Computed values

r²SCAN predicts that Ga12FeTb4(111) (Im-3m, cubic) (outermost layer 3 Ga, subsurface Tb4Ga6 and, on the other side, outermost layer Fe, subsurface 3 Ga) has a mean E_surf of 1.17 J/m^2 and an average of the principal surface stresses (mean of both faces, tension positive) of 1.8 N/m.
r²SCAN predicts that the (101) surface of La6Co13Sn (I4/mcm) (ending in La over Co and Co) has a workfunction of 3.13 eV.
r²SCAN+rVV10 with HSE06 band edges gives Sb-site O in CuAu-ordered Ga2SbAs (optimal growth conditions for forming the defect) (remark: further charges may be stable) a formation energy for EF in the middle of the band gap of 1.99 eV.
HSE06 predicts that N on Ga's site in Ga2AlN3 (Imm2) has a (-/2-) double acceptor level above the valence band of 3.63 eV and a (-/2-) double acceptor level below the conduction band of 0.14 eV.